Calculated properties

At the r2SCAN shifted to the HSE06 gap level, NaClF6 (C2/m) shows a direct absorption edge (α = 1 μm⁻¹) of 4.68 eV, a theoretical optical absorption onset relative to E_g of 0.09 eV, a direct absorption edge (α = 10 μm⁻¹) of 4.70 eV, an α_dir(589 nm) of 0.00 per μm and a maximum theoretical PV efficiency for a 0.5-micrometer-thick absorber (direct absorption only) of 0.0 %.